Calculations on the surface reaction Al(CH$_{3}$)$_{2}$Cl* + TiCl$_{4}$* → Al(CH$_{3}$)$_{2}$Cl$_{2}$* + TiCl$_{3}$* on the Al-terminated γ-TiAl(110) surface with harmonic transition-state theory on optB88-vdW//rev-vdW-DF2 (remark: the same calculation in rev-vdW-DF2 missed its lab check on barriers; only an estimate, as no saddle converged) yield a log10 of the forward rate constant in site⁻¹ s⁻¹ at 200 °C and unit coverages of 4.3, a log10 of the forward rate constant in site⁻¹ s⁻¹ at 300 °C and unit coverages of 5.9, a log10 of the forward rate constant in site⁻¹ s⁻¹ at 400 °C and unit coverages of 7.0 and a log10 of the site-normalized backward rate constant in s⁻¹ at unit coverages, 300 °C of 7.4. Calculations on the gas-phase ion-pair formation e⁻ + BMe(OMe) → B(OMe)⁺ + CH3⁻ + e⁻ with CCSD(T)//ωB97X-D3(BJ) (remark: not checked against measurements) yield a 0 K thermochemical limit for the reaction of 11.27 eV. Calculations on t-phase (P42/nmc) Hf$_{0.75}$Zr$_{0.25}$O$_{2}$ with an uncompensated O-vacancy concentration of 4.69% of O sites (σ = 0, single SQS configuration, Hf$_{24}$Zr$_{8}$O$_{61}$) with PBEsol (remark: the same calculation in r2SCAN+rVV10 missed its lab check) yield an energy above the polar orthorhombic phase (Pca2_1) of 53.1 meV per formula unit. Calculations on the band of the Si-C stretch of CH2 bonded to C and Si (mixed with the skeletal bend at Si bonded to C, two Cl and O; symmetric Si-O stretch of O bonded to two Si; one mode per cell) at the reacting site after the step O-H* + Si(nPr)Cl3 → O-Si(nPr)Cl2* + HCl on hydroxylated α-cristobalite SiO$_{2}$(101) (single silanols, 4.9 OH/nm²) (A$_{cell}$ = 1.6 nm²) with PBEsol (remark: such values missed their lab check in r2SCAN+rVV10; the product may have lower forms) yield an ω$_{harm}$ of 762 1/cm. Calculations on interstitial H diffusion in W (path: the lowest for long-range travel) with r2SCAN (remark: the same calculation in PBEsol missed its lab check) yield a minimum eigenvalue of ΔP$_{ij}$ = P$_{ij}$(saddle) − ⟨P$_{ij}$(ground state)⟩, averaged over orientations, P being the elastic dipole tensor (positive for expansion) of -2.3 eV, a ΔP$_{2}$ (ΔP$_{1}$ ≤ ΔP$_{2}$ ≤ ΔP$_{3}$), principal values of the saddle-point elastic dipole minus the orientation-averaged ground-state dipole, positive = expansive of 0.5 eV and a highest principal value of the activation elastic dipole tensor (saddle point minus orientation-averaged ground state, positive for expansion) of 2.7 eV. Calculations on a free-standing (111) film of 5 cation layers cut from rhombohedral (R3) HfO2 (indexed on a 5.1 × 5.1 × 5.1 Å cell, bare, faces named by its polarization as cut) with r2SCAN+rVV10 (remark: not checked against measurements; the film left that phase as it relaxed, and what it became depends on the search) yield an average Bader charge on the cations of cation plane 1, counting from the surface with positive polarization charge of 2.64 e, an average Bader charge on the cations of cation plane 2, counting from the surface with positive polarization charge of 2.66 e, an average Bader charge on the cations of cation plane 3, counting from the surface with positive polarization charge of 2.66 e, an average Bader charge on the cations of cation plane 4, counting from the surface with positive polarization charge of 2.66 e and an average Bader charge on the cations of cation plane 5, counting from the surface with positive polarization charge of 2.64 e. Calculations on a Zn atom (bonded to 4 O; 3.09 Å from the defect) at interstitial H (charge +1; as a hydroxyl; nearest metals Ga at 2.5 Å, Zn at 2.6 Å, Zn at 2.7 Å, In at 2.7 Å and Zn at 3.1 Å) in InGaZnO$_{4}$ in the amorphous state with r2SCAN (remark: such values missed their lab check; a learned potential made the glass) yield a ⁶⁷Zn C_Q of 17.2 MHz and a quadrupolar asymmetry parameter η$_{Q}$ of 0.44. Calculations on the band of the symmetric N-H stretch of NH2 bonded to Si (2 modes per cell) at the reacting site after the step N-H* + Hf(NMe2)4 → N-Hf(NMe2)3* + HNMe2 on β-Si3N4(0001) with 6.0 NH2 and 6.0 NH per nm² (1.5 nm² cell) with PBEsol (remark: not checked against measurements; the product may have lower forms) yield a surface-normal component of the infrared intensity per cell of 8.4 km/mol.